{"formula": "Na₃CoCr₃Se₈", "sg": "R3̄m, #166", "xc": "r²SCAN", "volume per atom [Å3/atom]": 21.3}
{"formula": "K3NaPu2O9", "sg": "P-3m1", "xc": "r2SCAN+U", "volume per atom [Å3/atom]": 15.3}